Simulation summary

## CHF3 adsorbed on hydroxylated wurtzite ZnO(0001), with 5.6 bridging OH per nm², coverage 0.92 per nm², intact
HSE06-D3//r2SCAN+rVV10 results
remark: not checked against measurements; the slab has an unscreened polarization field; a bond of the surface opens
adsorption energy (negative if bound): -0.34 eV

## 0°-aligned CdCl2-on-GaSe heterobilayer with AbbA-BcA stacking order, stacking written from the bottom layer up, anion sites capitalized, lattice mismatch fully accommodated by strain
r2SCAN+rVV10 results
remark: not checked against measurements
interlayer gap Δz between the interfacial atomic planes: 3.180 Å
Δφ (electrostatic potential in vacuum, above minus below): 58.2 mV
interlayer shear mode frequency in the rigid-layer approximation: 14.1 cm⁻¹
interlayer breathing mode of rigid layers: 28.1 cm⁻¹
net number of electrons transferred per unit area from the lower layer to the upper layer: -1.23 ×10¹² cm⁻²

## clean Si-Co-Si trilayer-terminated CoSi2(111), surface Si atom (bonded to 3 Co and 3 Si, and to Cl of the adsorbate; 0.1 Å below the adsorbate-free surface's top heavy atom; one of 3 alike) beside reacted SnCl4 (split into Cl2Sn (on Co and Si) and 2 × Cl (on Co and Si)), adsorbate coverage of 0.91 per nm²
PBEsol ΔSCF on r2SCAN+rVV10 geometries results
remark: its lab check passed, but had no case like this; other products may be lower
Si 2p3/2 core-level binding energy relative to EF (calibrated against one experimental peak): 99.83 eV
binding energy offset of the silicon 2p3/2 photoemission peak from the substrate's own peak: 0.25 eV

## wurtzite AlN (P63mc), C on N's site next to Ga on Al's site, charge +1, spin 1, about C1 symmetry, nucleus: N with 3 Al at 1.89 to 1.90 Å and 1 Ga at 1.94 Å, 3.11 Å from the atom with the most spin
r2SCAN on HSE06 geometries results
remark: in a test radical the isotropic part was over 25% off the all-electron value
a_iso(¹⁴N): 2.99 MHz
nitrogen-14 anisotropic hyperfine parameter (A∥ − a)/2: 2.34 MHz

## gaseous Cr(CO)4(PMe3), name: tetracarbonyl(trimethylphosphine)chromium
ωB97M-V//ωB97X-D3(BJ) results
C 2p contribution to the orbital occupied by the extra electron at the optimized anion geometry: 36 %
Cr 3d contribution to the orbital occupied by the extra electron at the optimized anion geometry: 33 %
O 2p contribution to the orbital occupied by the extra electron at the optimized anion geometry: 16 %
excess-electron orbital weight outside the occupied free-atom shells (relaxed anion): 6 %
√⟨r²⟩ of the excess-electron orbital at the anion's equilibrium structure: 2.0 Å

## CHCCHCC(ads) → CHCC(ads) + CHC(ads) on NiAl(100) with Al termination
rev-vdW-DF2 results
remark: not checked against measurements
reaction energy with each species adsorbed separately: -0.02 eV

## an NbOI2-type monolayer of TaOBrI (Br above, I below), relaxed from a polar start
DFT-LDA results
remark: not checked against measurements; it has no polar well
VB edge position relative to E_vac on the upper side: -5.620 eV
conduction band edge Ec relative to the vacuum level on the upper side: -4.786 eV

## cubic Y2O3, F substitutional on O next to a Si substitutional on Y, charge +2, on the Y site with 6 O at 2.25 to 2.33 Å, atom: F with 3 Y at 2.25 to 2.30 Å and 3 O at 2.75 to 2.81 Å, part of the defect
r2SCAN meta-GGA results
ground-state partial charge on fluorine from Bader analysis: -0.84 e

## amorphous InGaZnO_x (In/Ga/Zn molar ratio 1/4/1), O atom (bonded to 2 Ga and 1 Zn; 3.91 Å from the defect) at interstitial H (charge -1; as a hydroxyl; nearest metals Ga at 2.3 Å, Ga at 2.4 Å, Ga at 2.6 Å, Ga at 2.7 Å and Ga at 2.8 Å)
LAK on r2SCAN geometries results
remark: such values missed their lab check; a learned potential made the glass; metals trap two of the electrons, and in HSE06 such forms are almost never as stable as charge +1; includes a lasting rearrangement of the glass
¹⁷O C_Q: 5.30 MHz

## yttrium-doped tetragonal Hf0.25Zr0.75O2 (space group P42/nmc) with Y on 12.5% of its cation sites and compensating vacancies on 3.12% of its O sites, zero stress, one Zr21Hf7Y4O62 special quasirandom structure (SQS)
HSE06 on r2SCAN+rVV10 geometries results
remark: the same calculation in r2SCAN+rVV10 missed its lab check; a more distorted form of the stress-free polar phase is lower
ΔE vs. Pca2_1: -40.5 meV per formula unit

## cubic ZrN (Fm-3m, #225), randomly distributed Cu_Zr substitutional defects, 24% of Zr sites, equivalent to 12.0 per 100 total lattice sites
DFT (PBEsol) results
remark: the lattice partly rebuilt itself on relaxing; not fully relaxed
mass density: 6.85 g/cm^3
volumetric strain with respect to the ideal crystal with an equal number of sites (error bar of at least 0.5 percentage points): 1.1 %

## outward fluorine transport at the (10-11)-oriented ruthenium surface, 1.5 × 10¹⁴ F atoms/cm², migration from the most favorable site 2.15–4.3 Å deep to the most favorable one no deeper than 2.15 Å
rev-vdW-DF2 results
remark: not checked against measurements; metastable, as a structure with a displaced host atom lies lower; the saddle leads to a state with a displaced host atom
overall energy barrier without zero-point correction: 0.63 eV
ZPE-corrected barrier minus uncorrected barrier: -0.04 eV
ν0(300 °C): 1e+13 s⁻¹

## gaseous Ge(hmds), name: (bis(trimethylsilyl)amido)germanium
binary-encounter-Bethe (BEB) theory on G0W0 levels//ωB97X-D3(BJ) results
remark: this method missed its lab check
maximum total ionisation cross section by electron impact: 32.8 Å²

## orthorhombic TiSi (Pnma, #62), S at an interstitial site, ground-state configuration, S adjacent to 4 Ti and 4 Si, S2 gas as the S reservoir
RPBE on rescaled r2SCAN geometries results
remark: not checked against measurements
heat of solution without zero-point correction: 2.44 eV
E_sol incl. r2SCAN ZPE: 2.49 eV

## densified amorphous SiO2, reaction Si-O + NH3 → Si-NH2 + H-O of one molecule with one Si-O bond, at one 1.62 Å bond picked as typical, with the attacked Si bonded to 4 O, and the leaving O to 2 Si at an angle of 125° to the bond
r2SCAN+rVV10 results
remark: the glass is a bond-switching model
calculated E_LUMO − E_HOMO at Γ for the starting cell without the molecule: 6.20 eV
calculated Γ-point electronic gap of the cell in the initial state (molecule in place, not yet reacted): 5.46 eV
calculated zone-center band gap of the reacted supercell: 5.46 eV

## In on Al's site near the interface of amorphous Al2O3 on amorphous InGa3Zn2O8, 0.0 Å into the amorphous InGa3Zn2O8 from interface 2, at a site bonded to 4 O
TASK results
remark: one site in one model; one charge is only metastable; the glass itself may hold the carrier; involves a charge at which the stack's own anions bond to each other; not converged with the cell's size; the same calculation in HSE06 missed its lab check
(+2/+1) charge transition level above the a-InGa3Zn2O8 VBM: -0.25 eV
(+2/0) charge transition level above the a-InGa3Zn2O8 VBM: -0.04 eV